Simulation summary

crystal, system, theory, p-orbital spin population in the atom's PAW sphere [electrons]
w-aluminum nitride, "substitutional Zn impurity at the Al site complexed with a substitutional Mg impurity at the Al site (Zn_Al–Mg_Al), charge 0, spin 1, about Cs symmetry, nucleus: N with 3 Al at 1.92 to 1.93 Å and 1 Zn at 2.13 Å, 3.36 Å from the atom with the most spin", DFT-HSE06, 0.392
m-hafnium oxide, "substitutional Ti impurity at the Hf site complexed with a substitutional Lu impurity at the Hf site (Ti_Hf–Lu_Hf), charge +1, spin 1, about C1 symmetry, nucleus: O with 3 Hf at 2.03 to 2.16 Å, 4.04 Å from the atom with the most spin", DFT-HSE06, 0.064